Simulation summary

* clean amorphous Al2O3 surface, reaction Al(acac)3* + 3 H* (on O) → Al vacancy holding 3 H + Al(acac)3(g) at a top Al atom (originally bonded to 3 O), 1.11 nm² surface cell: HSE06-D3(BJ)//r²SCAN+rVV10 (remark: not checked against measurements; crowded by its periodic images; one patch of a glass that a learned potential made) desorption energy (E_des) of the etch product 2.65 eV
* (100) surface of HfF4 with one extra HfF4 unit, reaction HfH* + 3 F* → HfHF3(g) at the added Hf atom (originally bonded to 6 F), 1.52 nm² surface cell: ωB97M-V//r²SCAN+rVV10 (remark: not checked against measurements) desorption energy (E_des) of the etch product 2.21 eV
* LiF surface with (100) orientation, reaction LiI* → Li vacancy + LiI(g) at a top Li atom (originally bonded to 5 F), 1.18 nm² surface cell: HSE06-D3(BJ)//r²SCAN+rVV10 (remark: not checked against measurements) desorption energy (E_des) of the etch product 3.52 eV
* fluorine-terminated m-HfO2(-111) with a F surface density of 18.3 nm⁻², reaction Hf(dmae)* + 3 F* → Hf vacancy + HfF3(dmae)(g) (dmae = 2-dimethylaminoethoxide) at a top Hf atom (originally bonded to already come out onto the surface, 6.3 Å from its site, and has 6 F), on a reconstructed surface, cell area 1.31 nm²: r²SCAN+rVV10 (remark: not checked against measurements; the surface has many rebuilt forms, and lower ones may exist; the surface is metastable, as it has a lower form) desorption energy (E_des) of the etch product 3.35 eV